Computed values

Crystal & Symmetry & Case & Functional & Remark & Result \\
\hline
intermetallic Ta$_{2}$VRu$_{5}$ & #55 & neutral Ta-on-vanadium antisite defect, supercell of 32 atoms & DFT (LDA) & - & density of states within about 0.4 eV of the Fermi level 0.564 states/eV per atom \\
intermetallic PtAu$_{5}$Cu$_{6}$ & #71 & neutral vacant Cu site (next to 7 Au, 4 Cu and 1 Pt), supercell of 36 atoms & HISS & - & density of states within about 0.4 eV of the Fermi level 0.182 states/eV per atom \\
S$_{7}$SeTaW$_{3}$ & #8 & Sb replacing S (site 2 of 7), 1/14 substitution & SG4 & - & density of states within about 0.4 eV of the Fermi level 0.409 states/eV per atom \\
ordered Ni$_{3}$Si$_{0.5}$Ge$_{0.5}$ & #225 & - & r2SCAN+rVV10 & - & density of states within about 0.4 eV of the Fermi level 0.625 states/eV per atom \\
intermetallic LaPt$_{6}$Ga$_{4}$ & #187 & - & MS-PBEl & - & density of states within about 0.4 eV of the Fermi level 0.407 states/eV per atom \\
Cu$_{3}$SiTe$_{4}$ & #121 & - & DFT-PBEsol & - & density of states within about 0.4 eV of the Fermi level 0.418 states/eV per atom \\
nickel tin antimonide (Ni$_{2}$Sn$_{2}$Sb) & #2 & Bi replacing Sb, 1/6 substitution & DFT-r2SCAN & - & density of states within about 0.4 eV of the Fermi level 0.436 states/eV per atom \\
intermetallic MgCuIn$_{4}$ & #140 & neutral Cu-on-In antisite defect, supercell of 24 atoms & DFT-PBEsol & - & density of states within about 0.4 eV of the Fermi level 0.354 states/eV per atom \\
Cu3Ta2O8 & P-1 & - & DFT-PBEsol & not the ground state & density of states within about 0.4 eV of the Fermi level 0.277 states/eV per atom; spin polarisation near the Fermi level -7.68 %; shear modulus (Hill average) 50.55 GPa; Young's modulus (Hill average) 132.6 GPa; highest zone-centre vibration of the computed cell 785.9 cm⁻¹; largest spin moment on one atom 0.577 μB \\
ZrTi2N3 & P-3m1 & Bi substituting for Zr, 1 in 8 & r2SCAN+rVV10 & - & density of states within about 0.4 eV of the Fermi level 0.389 states/eV per atom \\
intermetallic PtNiAl$_{3}$ & #156 & - & HISS & - & density of states within about 0.4 eV of the Fermi level 0.166 states/eV per atom \\
B8 aluminum phosphide & - & Au replacing Al, 1/18 substitution & mBEEF & - & density of states within about 0.4 eV of the Fermi level 0.180 states/eV per atom \\
intermetallic HfPdAgAl & #216 & Pb replacing Al, 1/8 substitution & r2SCAN+SOC & - & density of states within about 0.4 eV of the Fermi level 0.348 states/eV per atom \\
scandium aluminum nitride (Sc$_{2}$AlN) & #194 & C replacing N, 12.5% C-doped & DFT-PBEsol & - & density of states within about 0.4 eV of the Fermi level 0.600 states/eV per atom \\
zirconium titanium tantalum germanide (ZrTi$_{3}$Ta$_{2}$Ge$_{4}$) & #38 & - & DFT-PBEsol & - & density of states within about 0.4 eV of the Fermi level 0.499 states/eV per atom; shear modulus (Hill average) 98.21 GPa; Young's modulus (Hill average) 245.2 GPa; highest zone-centre vibration of the computed cell 321.6 cm⁻¹; energy of mixing from Ti2TaGe2 and Zr2TaGe2 in the P4/mbm structure 18.45 meV/atom; Poisson's ratio (Hill average) 0.248 \\
intermetallic La$_{3}$Zn$_{2}$Ga & #123 & - & vdW-DF & - & density of states within about 0.4 eV of the Fermi level 0.913 states/eV per atom \\
lanthanum tin oxide (La$_{5}$Sn$_{2}$O$_{12}$) & #12 & Tl replacing Sn, 1/4 substitution & DFT-r2SCAN & - & density of states within about 0.4 eV of the Fermi level 0.910 states/eV per atom \\
MoS$_{3}$SeV & #1 & Sb replacing Mo (next to 4 S and 2 Se), 1/4 substitution & rVV10 & - & density of states within about 0.4 eV of the Fermi level 0.590 states/eV per atom \\
La3AlO & Pm-3m & neutral H interstitial, 40-atom cell & DFT (LDA) & - & density of states within about 0.4 eV of the Fermi level 0.599 states/eV per atom \\
intermetallic Sc$_{12}$TiIn$_{3}$ & #123 & Al replacing In (site 1 of 2), 1/6 substitution & DFT-PBEsol & - & density of states within about 0.4 eV of the Fermi level 1.372 states/eV per atom \\
Pt2PdSi4 & R-3m & Ir substituting for Pt, 1 in 8 & DFT (LDA) & - & density of states within about 0.4 eV of the Fermi level 0.335 states/eV per atom \\
palladium platinum silicide (PdPtSi$_{4}$) & #43 & - & DFT-PBEsol & doubtful: the k-mesh, or the interpolation on it, may be too coarse & density of states within about 0.4 eV of the Fermi level 0.333 states/eV per atom \\
calcium zinc aluminum germanide (Ca$_{2}$Zn$_{4}$AlGe$_{3}$) & #115 & neutral interstitial Al, supercell of 40 atoms & DFT-r2SCAN & - & density of states within about 0.4 eV of the Fermi level 0.197 states/eV per atom \\
intermetallic Nb$_{2}$Rh$_{3}$Zn & #123 & neutral vacant Zn site, supercell of 24 atoms & DFT-r2SCAN & - & density of states within about 0.4 eV of the Fermi level 0.811 states/eV per atom \\